DFT results

MoCuZn₂ [P4/mmm, #123]; DFT (PBEsol); ΔHf 0.0 eV/atom
ordered Zr₀.₅Ti₀.₅N [R3̄m, #166]; DFT (r2SCAN); ρ 6.431 g cm⁻³; mean nearest-neighbour distance 2.186 angstrom; unit cell dimension a 3.130 angstrom; unit-cell parameter c 15.26 angstrom; mean bond length between the N site and its 6 nearest neighbours 2.211 angstrom
RbAlTe₂ [C2/c, #15]; DFT (r2SCAN) (remark: without LO-TO splitting); maximum zone-center phonon frequency (no LO-TO splitting) 358 cm⁻¹
InGaSeTe [P3m1, #156], (0001) plane strained biaxially by -1.5%; r2SCAN+D3(BJ); unit cell dimension a 3.979 angstrom; unit-cell parameter c 17.16 angstrom; ρ 5.518 g cm⁻³; mean nearest-neighbour distance 2.616 angstrom; minimum distance from Se to its nearest neighbors 2.535 angstrom; d_max from Se to its first coordination shell 2.635 angstrom
Li₂ZnSnSTe₃ [Cm, #8]; PET-OMat-S (machine-learned potential); lowest zone-center optical phonon frequency (negative if imaginary) 51.11 cm⁻¹
NbTiC₂ [Pmmn, #59]; PET-OMAD-S (machine-learned potential); V/N 10 Å³ per atom
RbLiSnCl₆ [P312, #149], at 4 GPa; BLYP; calculated E_gap 2.9 eV
KMg₄SbBi₂ [P4/mmm, #123]; DFT (r2SCAN); V/N 31 Å³ per atom
Al₄Sb₃N [Cm, #8]; DFT (PBEsol) (remark: doubtful: the cell and its end members may not have kept one structure); energy of mixing ΔE_mix (reference states: AlN and AlSb, both in space group P63mc) 360.7 meV atom⁻¹
ScBi2SbS6 [P1], +2.4% uniaxial strain along [001], other dimensions held; DFT (PBEsol); E_strained − E_unstrained 3.151 meV atom⁻¹; uniaxial stress σ (positive in tension) 1.622 GPa
WPd₃ [P6₃/mmc, #194]; HSEsol; V/N 14 Å³ per atom
Zr₂CuH₂ [I4/mmm, #139]; SevenNet-0 (machine-learned potential); V/N 13 Å³ per atom
Fe₄Al₃ [I4/mmm, #139], [001] axis strained uniaxially by +1.5%; DFT (r2SCAN) (remark: without LO-TO splitting); maximum zone-center phonon frequency (no LO-TO splitting) 358 cm⁻¹
alpha-NSe, at 2 GPa; rVV10; calculated E_gap 1.3 eV
SrCaAl4O8 [Pm]; r2SCAN+rVV10; effective mass of electrons 1.28 m0
Ru2CoAl4 [R-3m], -2% uniaxial strain along [11-20]; r2SCAN+SOC; density of electronic states g(E) within roughly 0.2 eV on either side of the Fermi level 0.492 states/eV per atom
MgCd₂S₃ [P3̄m1, #164], (0001) plane strained biaxially by +3%; DFT (r2SCAN); low-frequency dielectric constant 30
MgGaAl [Imma, #74]; AM05; density of electronic states g(E) within roughly 0.2 eV on either side of the Fermi level 0.373 states/eV per atom
ordered Sr₂Sb₀.₇₅As₀.₂₅ [Amm2, #38]; DFT (PBEsol); modulus of rigidity (Hill average) 21.26 GPa; polycrystalline Young's modulus (Hill) 51.77 GPa; highest zone-center phonon frequency of the computed cell 157.3 cm⁻¹; energy of mixing ΔE_mix (reference states: Sr₂Sb and Sr₂As, both in space group I4/mmm) 7.346 meV atom⁻¹; VRH Poisson's ratio 0.217; longitudinal wave velocity of the polycrystalline aggregate 3.613 km s⁻¹
LiLa2AuO2Te2 [P-4m2]; hybrid DFT (HSE06); V/N 22 Å³ per atom
Hf₂ZrGa₃Al₆ [Fmmm, #69], (001) biaxial strain, ε∥ = +1.6%, ε⊥ = 0; DFT (r2SCAN); lowest zone-center optical phonon frequency (negative if imaginary) 65.20 cm⁻¹
Ga₂AlAs₃ [I4̄m2, #119], (001) plane strained biaxially by +2%; PBEsol+D3(BJ); E_strained − E_unstrained 6.000 meV atom⁻¹; ⟨σ∥⟩ (tension positive) 2.112 GPa
CdHg2Te3 [Cmc21]; DFT (r2SCAN); unit cell dimension a 13.91 angstrom; lattice constant b 8.031 angstrom; unit-cell parameter c 7.616 angstrom; ρ 6.999 g cm⁻³; mean nearest-neighbour distance 2.840 angstrom
BiGeTe2 [R-3m]; HISS; density of electronic states g(E) within roughly 0.2 eV on either side of the Fermi level 0.447 states/eV per atom; mean carrier speed at the Fermi energy 10.02 10⁵ m/s